Simulation summary

r2SCAN gives MgPd2Ag [I4/mmm] a volume per atom of 16 Å3/atom.